Simulation summary

TiMnRhIr (space group F-43m, cubic); r2SCAN + SOC; μ₀M_spin 1.00 T
Co2MnGe (space group P4/mmm, tetragonal); r2SCAN + SOC; μ₀M_spin 1.26 T; vs experimental value: Co2MnGe (Fm-3m): saturation magnetisation 1.307 T (bulk)
CrMnCoSi (space group F-43m, cubic); r2SCAN + SOC; μ₀M_spin 0.52 T
TiNbFeCo (space group F-43m, cubic); r2SCAN + SOC; μ₀M_spin 0.38 T
ZrCo4Zn (space group F-43m); r2SCAN + SOC; μ₀M_spin 0.83 T
inverse Heusler Fe2CoGa; r2SCAN + SOC; μ₀M_spin 1.58 T; vs experimental value: Fe2CoGa (L2_1, Fm-3m): saturation moment per atom 1.27 μB
Fe22ZnC6 (space group Fm-3m, cubic); r2SCAN + SOC; μ₀M_spin 2.13 T
Rb2MoF6 (space group P-3m1, trigonal); r2SCAN + SOC; μ₀M_spin 0.16 T
Rb2TlVOF5 (space group I4mm); r2SCAN + SOC; μ₀M_spin 0.06 T
MgNbMoO6 (space group P42nm); r2SCAN + SOC; μ₀M_spin 0.12 T
Mn3Zn2Ga2 (space group C2/m, monoclinic); r2SCAN + SOC; μ₀M_spin 1.19 T
Cs3MoF8 (space group I-42m, tetragonal); r2SCAN + SOC; μ₀M_spin 0.05 T